Calculated properties

Q: What does PBEsol+DMFT give for Fe$_3$CoPd$_4$ (No. 12)?
A: The calculated band gap is 0.0 eV.

Q: What does PBEsol give for Fe5GaAl4 (P4/mmm)?
A: The calculated band gap is 0.0 eV.

Task: estimate the r2SCAN result for KTlCa2Br6 (R3) (on the lattice of KTlPb2Br6).
Answer: calculated band gap 4.7 eV

Task: estimate the TM result for WPd6Ga (P4/mmm) (+1% biaxial strain in the (100) plane).
Answer: calculated band gap 0.0 eV

Q: What does HSE12s give for Zn$_2$InSb$_2$ (No. 139) (biaxial ε$_∥$ = +2.4%, (110) plane)?
A: The calculated band gap is 0.0 eV.

Q: What does rVV10 give for Fe$_7$Co (No. 47)?
A: The calculated band gap is 0.0 eV.

Q: What does PBEsol give for MgMn4S3Se2 (R3m) (on the lattice of MgCd4S3Se2)?
A: The calculated band gap is 0.2 eV.

Task: estimate the HSE06 result for Mo$_8$Cr (No. 139) (biaxial ε$_∥$ = +1%, (001) plane).
Answer: calculated band gap 0.0 eV